First-principles data

PBEsol on HSE06 geometries gives a Ni_Hf center in monoclinic HfO2 (charge +2, spin 1, about C1 symmetry, nucleus: Ni with 6 O at 1.84 to 2.01 Å, part of the defect, 1.94 Å from the atom with the most spin) (remark: transition-metal guests' couplings missed their lab check; a lower, rearranged state exists; the orbital term is left out, and may be large) a ⁶¹Ni anisotropic hyperfine interaction constant b (A∥ = a + 2b) of 1.52 MHz.